Calculated properties

## ordered Sc0.2Al0.8N (space group I-4m2, no. 119), -2.25% strain along the [100] axis, no transverse cell relaxation
DFT (r2SCAN) results
mean distance to the closest neighbouring atom: 1.902 Å
min. Sc–1NN distance: 2.053 Å
longest center-to-vertex distance in the Sc coordination polyhedron: 2.058 Å